Simulation summary

When an O atom (bonded to 1 Ga and 3 Zn; 3.25 Å from the defect) at an O vacancy holding one H (charge +1; as H on metal; the missing O was bonded to 4 Zn; nearest metals Zn at 1.8 Å, Zn at 2.1 Å, Zn at 2.7 Å, Zn at 2.8 Å and Ga at 3.5 Å) in amorphous InGaZnO_x (In/Ga/Zn molar ratio 1/3/6) is calculated with LAK on r2SCAN geometries (remark: such values missed their lab check; a learned potential made the glass), the ¹⁷O QCC (C_Q) is 1.44 MHz.
We ran ωB97M-V//ωB97X-D3(BJ) on the gas-phase dissociation TeH(NEt2)⁻ (in loosely held pieces) → TeH⁻ + NEt2 (remark: not checked against measurements) and found that its energy of dissociation at 0 K is 0.35 eV.
We ran rev-vdW-DF2 on Al(C2H5)(acac)* → Al(C2H5)* + acac* on the Al-terminated NiAl(100) surface (acac: acetylacetonate) (remark: the saddle has no imaginary mode on a rigid slab) and found that its d(Al–O) at the transition state for the bond being cleaved is 3.15 Å and its zero-point vibrational energy correction to the forward reaction barrier is 0.01 eV.
We ran DFT (r2SCAN) on an O atom (bonded to 1 In and 2 Ga; 2.67 Å from the defect) (the higher in shift of 2 such) at interstitial H (charge +1; as a hydroxyl; nearest metals Ga at 2.4 Å, Ga at 2.5 Å, In at 2.5 Å, Ga at 2.7 Å and Ga at 3.3 Å) in amorphous In-Ga-O with In:Ga = 1:5 (remark: not checked against measurements; a learned potential made the glass; without the cell's charged background, about 0.2 eV higher per unit of positive charge; with the core hole its sign may differ) and found that its O 1s binding energy shift without final-state effects, relative to the O average in the defect-free film is 0.54 eV and its ΔE_B(O 1s, initial state) with respect to the same site in the defect-free cell is 0.04 eV.